HSE12s predicts that the (010) facet of In2Sr3As4 in C2/m (t_film = 8.7 Å) has a calculated smallest direct gap of 1.034 eV.
DFT-PBEsol gives MoTa2HfC4 in I-4m2 a formation energy of -0.58 eV per atom.
DFT-r2SCAN gives a neutral Au vacancy in Pt5Au4 in I4/mmm (27-atom cell, Pt-rich) a formation energy of 1.01 eV.
DFT-HSE06 predicts that P_S (next to 1 Ca and 5 Sr) in ordered Sr0.75Ca0.25S in Cmmm (sublattice concentration 1/16) (remark: doubtful: two programs disagree under PBEsol) has a largest spin moment on one atom of 0.635 μB.